First-principles data

According to r2SCAN+rVV10, a single Co atom adsorbed at the B step edge (triangular microfacet) of Al(111) (remark: this method missed its lab check on barriers; the adatom is metastable, as it's lower once it enters or rearranges the surface; it may sink or react before it hops) has a terrace hopping barrier, upper terrace of 0.138 eV, an activation energy for hopping down over the step edge, starting at the upper edge of 0.582 eV, a ΔE_ES for the hopping mechanism, E_TS(descent) − E_TS(terrace) of 0.444 eV, a step-edge exchange barrier for downward transport, referenced to the adatom at the upper edge of 0.106 eV and an excess energy of the exchange-descent transition state over the terrace-diffusion transition state of -0.032 eV.
According to r2SCAN+rVV10, an isolated Rh adatom at an Co-alloyed B-type step edge on Rh(111) (Co in alternate edge sites) (remark: this method missed its lab check on barriers; the added element's arrangement is assumed) has a terrace hopping barrier, upper terrace of 0.194 eV, a diffusion barrier for hopping along the lower step edge of 0.607 eV, an activation energy for hopping down over the step edge, starting at the upper edge of 0.681 eV, a ΔE_ES for the hopping mechanism, E_TS(descent) − E_TS(terrace) of 0.377 eV, a step-edge exchange barrier for downward transport, referenced to the adatom at the upper edge of 0.035 eV and an excess energy of the exchange-descent transition state over the terrace-diffusion transition state of -0.269 eV.
According to r2SCAN+rVV10, an isolated Cu adatom at an Ag-alloyed B-type step edge on Cu(111) (Ag in alternate edge sites) (remark: this method missed its lab check on barriers; the adatom is metastable, as it's lower once it enters or rearranges the surface; the added element's arrangement is assumed) has a terrace hopping barrier, upper terrace of 0.065 eV, a diffusion barrier for hopping along the lower step edge of 0.559 eV, an activation energy for hopping down over the step edge, starting at the upper edge of 0.738 eV, a ΔE_ES for the hopping mechanism, E_TS(descent) − E_TS(terrace) of 0.611 eV, a step-edge exchange barrier for downward transport, referenced to the adatom at the upper edge of 0.106 eV and an excess energy of the exchange-descent transition state over the terrace-diffusion transition state of -0.021 eV.
According to DFT-PBEsol, a single Ru adatom at a B step (with a triangular microfacet), with In in every third site of its edge, of Ru(0001) (remark: the same calculation in r2SCAN+rVV10 missed its lab check on barriers; the adatom is metastable, as it's lower once it enters or rearranges the surface; functionals disagree on its spin; the added element's arrangement is assumed) has a terrace hopping barrier, upper terrace of 0.879 eV, a diffusion barrier for hopping along the lower step edge of 1.197 eV, an activation energy for hopping down over the step edge, starting at the upper edge of 0.910 eV, a ΔE_ES for the hopping mechanism, E_TS(descent) − E_TS(terrace) of 0.375 eV, a step-edge exchange barrier for downward transport, referenced to the adatom at the upper edge of 0.294 eV and an excess energy of the exchange-descent transition state over the terrace-diffusion transition state of -0.241 eV.
At the RPBE level, a single Ru adatom at a close-packed step of fcc Co(100) (remark: the same calculation in r2SCAN+rVV10 missed its lab check on barriers; the adatom is metastable, as it's lower once it enters or rearranges the surface) shows a terrace hopping barrier, upper terrace of 0.783 eV, a diffusion barrier for hopping along the lower step edge of 0.313 eV, an activation energy for hopping down over the step edge, starting at the upper edge of 1.253 eV, a ΔE_ES for the hopping mechanism, E_TS(descent) − E_TS(terrace) of 0.507 eV, a step-edge exchange barrier for downward transport, referenced to the adatom at the upper edge of 0.724 eV and an excess energy of the exchange-descent transition state over the terrace-diffusion transition state of -0.022 eV.
At the RPBE level, an isolated Ir adatom at an Zn-alloyed B-type step edge on Ir(111) (Zn in alternate edge sites) (remark: the same calculation in r2SCAN+rVV10 missed its lab check on barriers; the adatom is metastable, as it's lower once it enters or rearranges the surface; the added element's arrangement is assumed) shows a terrace hopping barrier, upper terrace of 0.406 eV, a diffusion barrier for hopping along the lower step edge of 0.611 eV, an activation energy for hopping down over the step edge, starting at the upper edge of 0.997 eV, a ΔE_ES for the hopping mechanism, E_TS(descent) − E_TS(terrace) of 0.322 eV, a step-edge exchange barrier for downward transport, referenced to the adatom at the upper edge of 0.298 eV and an excess energy of the exchange-descent transition state over the terrace-diffusion transition state of -0.377 eV.